Simulation summary

Crystal & Symmetry & System & Theory & Remark & Result & experimental value \\
\hline
MoW2 & Cmme & - & DFT-PBEsol & - & N(E) within ~0.2 eV of EF 0.529 states/eV per atom; isotropically averaged Drude plasma energy 7.682 eV; ρ0λ averaged over transport directions 7.600 10⁻¹⁶ Ω m² & - \\
Sc2InGaN4 & Cmmm & +1.2% biaxial strain in the (100) plane & DFT (r2SCAN) & - & atomic volume 12 Å³/atom & - \\
In4GaSb5 & I-4 & - & hybrid DFT (HSE06) & - & calculated energy gap 0.3 eV & Ga0.2In0.8Sb (alloy, F-43m): band gap = 0.23 eV (polycrystal, 300 K, electrical and optical) \\
MgYAlGe₂ & P3m1, no. 156 & - & DFT (r2SCAN) & - & enthalpy of formation -0.6 eV/atom & - \\
Cu₃TaS₂Te₂ & Cmm2, no. 35 & - & PET-OMAD-S (machine-learned potential) & - & atomic volume 23 Å³/atom & - \\
Ti₂Co & I4/mmm, no. 139 & 2 GPa & DFT-PBEsol & - & N(E) within ~0.2 eV of EF 0.871 states/eV per atom; mean Fermi velocity ⟨vF⟩ 2.756 10⁵ m/s; degree of spin polarisation around EF 5.31 %; largest local magnetic moment (spin contribution) 0.254 μB & - \\
Ag₂HfCl₆ & P-31m, no. 162 & - & rVV10 & - & CBM effective mass 0.68 mₑ & - \\
RbSr₂TaO₅ & Immm, no. 71 & - & optB88-vdW & doubtful & CBM effective mass 1.15 mₑ & - \\
In4GaP3As2 & R3m & +3% uniaxial strain along [11-20], other dimensions held & DFT (r2SCAN) & - & E(ε) − E(0) 7.937 meV per atom; σ (uniaxial, tension positive) 3.207 GPa & - \\
Hg₂MnZnS₂Se₂ & Cm, no. 8 & - & PBEsol+DMFT & not the ground state & max. long-lived d moment (PM state) 4.811 μB; max. d-shell μ_inst 4.831 μB & - \\
SnPbGe₄ & Imm2, no. 44 & strained +2.25% in shear between [010] and [100] & DFT (r2SCAN) & without LO-TO splitting & highest Γ-point phonon frequency 271 cm⁻¹ & - \\
Al₄N₃Sb & Cm, no. 8 & - & hybrid DFT (HSE06) & - & N(E) within ~0.2 eV of EF 0.205 states/eV per atom & - \\
double perovskite NaLa₂TaO₆ & - & strained +1.5% in shear between [010] and [100] & DFT (LDA) & - & calculated minimum direct band gap 4.091 eV & - \\
ZnWO₄ & I4₁/a, no. 88 & - & DFT (r2SCAN) & - & calculated energy gap 2.5 eV & - \\
SrAu₄P₂ & R-3m, no. 166 & - & MS0 & - & atomic volume 19 Å³/atom & - \\
ordered MgSe₀.₂Te₀.₈ & I-4m2, no. 119 & - & DFT-PBEsol & - & lowest zone-center optical phonon frequency (negative if imaginary) 37.23 cm⁻¹; average electronic part of the relative permittivity 5.497; directionally averaged long-wavelength refractive index 2.345; linear birefringence (e-ray index minus o-ray index) 0.004 & - \\
ordered Ga₀.₂₅Al₀.₇₅P₀.₂₅Sb₀.₇₅ & R3m, no. 160 & - & DFT (r2SCAN) & without LO-TO splitting & highest Γ-point phonon frequency 426 cm⁻¹ & - \\
Mg3In & P63/mmc & on the lattice of Ti3In & hybrid DFT (HSE06) & - & N(E) within ~0.2 eV of EF 0.356 states/eV per atom & - \\
TaRu2Co & P4/mmm & - & DFT-PBEsol & - & enthalpy of formation -0.2 eV/atom & - \\
Ag2CdSnTe4 & I-42m & - & PET-OMat-S (machine-learned potential) & - & G_VRH 11.88 GPa; Young's modulus (Voigt–Reuss–Hill average) 32.11 GPa; elastic stiffness c11 44.90 GPa; elastic stiffness c12 32.01 GPa; elastic stiffness c13 31.32 GPa; elastic stiffness c33 44.91 GPa & - \\
Ga5N2As2Sb & R3m & - & BEEF-vdW & doubtful: differences from other cells or methods may come from unequal k-meshes, smearings or other settings & lowest zone-center optical phonon frequency (negative if imaginary) 21.17 cm⁻¹ & - \\
Ag3PdNi & P2/m & - & HSE12 & doubtful & degree of spin polarisation around EF -13.06 % & - \\
φ-AgIn₂ & I4/mcm, no. 140 & ε_biax = -2% in the (001) plane & PET-MAD-S 1.6 (machine-learned potential) & without LO-TO splitting & highest Γ-point phonon frequency 161 cm⁻¹ & - \\
Al₅N₂P₃ & Imm2, no. 44 & fixed Al₅N₂As₃ cell & DFT (r2SCAN) & - & mean nearest-neighbour (NN) spacing 2.099 Å; mean distance between the phosphorus site and the 4 closest atoms 2.376 Å & - \\
Ba4N2FBr & R-3m & - & DFT (LDA) & - & directionally averaged hole effective mass (harmonic mean) 2.429 mₑ & - \\
tetragonal SrRuO₃ & I4/mcm, no. 140 & uniaxial strain ∥ [001]: +1% & DFT (r2SCAN) & - & mean lateral strain ε_lat -0.303 % & - \\
Li₂GaScO₄ & P2/m, no. 10 & - & DFT (LDA) & doubtful & directionally averaged hole effective mass (harmonic mean) 1.446 mₑ & - \\
HgGeS & P3m1, no. 156 & (0001) in-plane biaxial strain of +2.4%, no out-of-plane cell relaxation & hybrid DFT (HSE06) & - & calculated energy gap 1.1 eV & - \\
TlLiCd₃O₄ & Cm, no. 8 & - & M06-HF & - & calculated minimum direct band gap 8.514 eV & - \\
Na₃H₂At & I4/mmm, no. 139 & ε_biax = -2% in the (001) plane & HISS+SOC & - & calculated energy gap 4.2 eV & - \\
MnFe₂Si & Fm-3m, no. 225 & uniaxial strain ∥ [001]: -0.75% & PET-OMat-S (machine-learned potential) & - & lowest zone-center optical phonon frequency (negative if imaginary) 269.6 cm⁻¹ & - \\
In₂AlN₃ & Fmm2, no. 42 & - & hybrid DFT (HSE06) & - & calculated minimum direct band gap 2.636 eV & - \\